DFT (PBE) gives tantalum diphosphide [C2/m, No. 12] a mean interatomic distance between phosphorus and its 6 nearest neighbouring atoms of 2.625 angstrom.